Task: estimate the r2SCAN with HSE06 band edges result for Ga on Si's site in SiB3 (Imma) (site 8h at 0 0.15 0.0) (remark: further charges may be stable).
Answer: full width at half maximum of the emission band at room temperature for electron capture at charge 0 0.34 eV

Q: What does r2SCAN with HSE06 band edges give for Ti_Al in B3 aluminum arsenide?
A: The full width at half maximum of the emission band at room temperature for electron capture at charge +1 is 0.23 eV.

Q: What does r2SCAN with HSE06 band edges give for N_O in monazite-type bismuth phosphate (4e site (0.35, 0.6, 0.04))?
A: The full width at half maximum of the emission band at room temperature for electron capture at charge 0 is 0.75 eV.

Task: estimate the r2SCAN+rVV10 with HSE06 band edges result for N_S in stibnite-type bismuth sulfide (Wyckoff position 4c at (0.21, 0.25, 0.31)).
Answer: full width at half maximum of the emission band at room temperature for electron capture at charge 0 0.42 eV